DFT results

r2SCAN+D3(BJ) gives LaIr2Al2 (100) (space group P4/nmm) (10.7 Å film) (remark: doubtful) an average DOS within approximately ±0.2 eV of the Fermi level of 0.573 states/eV per atom.
DFT (r2SCAN) gives Ti2Ag3 (110) (space group P4/nmm) (9.4 Å film) an average DOS within approximately ±0.2 eV of the Fermi level of 0.645 states/eV per atom, a degree of spin polarisation around EF of 8.16 % and a largest on-site spin moment of 1.346 μB.
DFT (LDA) predicts that Ti3Cu2Ga (space group P4/mmm) has an average DOS within approximately ±0.2 eV of the Fermi level of 1.008 states/eV per atom.
DFT (r2SCAN) gives the (101) surface of FeCu2Al4 (space group I4/mmm) (3.8 Å film) an average DOS within approximately ±0.2 eV of the Fermi level of 0.493 states/eV per atom.
DFT (r2SCAN) gives BaRhPt2Ga4 (10-10) (space group R-3m) (6.1 Å film) an average DOS within approximately ±0.2 eV of the Fermi level of 0.529 states/eV per atom.
DFT-PBEsol gives SrPdGa2 (11-20) (space group R-3m) (10.8 Å film) an average DOS within approximately ±0.2 eV of the Fermi level of 0.741 states/eV per atom.
optB88-vdW predicts that SrGa5 (11-20) (space group P6/mmm) (4.6 Å film) (remark: doubtful) has an average DOS within approximately ±0.2 eV of the Fermi level of 0.435 states/eV per atom.
HISS gives FeCoAl2 (110) (space group Fm-3m) (6.0 Å film) an average DOS within approximately ±0.2 eV of the Fermi level of 0.146 states/eV per atom, a degree of spin polarisation around EF of 46.14 % and a largest on-site spin moment of 3.157 μB.
hybrid DFT (HSE06) predicts that Fe2Zr3Si4 (010) (space group C2/m) (3.9 Å film) has an average DOS within approximately ±0.2 eV of the Fermi level of 0.405 states/eV per atom.
SG4 gives In2BiTe (110) (space group Cmcm) (9.1 Å film) an average DOS within approximately ±0.2 eV of the Fermi level of 0.315 states/eV per atom.
DFT (r2SCAN) gives RhPt2B (100) (space group Pmmn) (8.3 Å film) (remark: doubtful: the cells may differ in a second way, such as a distortion that only some of them made, so their differences needn't come from the stated change) an average DOS within approximately ±0.2 eV of the Fermi level of 0.751 states/eV per atom.
BEEF-vdW gives LaRhNiGa2 (100) (space group P4/nmm) (6.4 Å film) (remark: doubtful) an average DOS within approximately ±0.2 eV of the Fermi level of 0.742 states/eV per atom.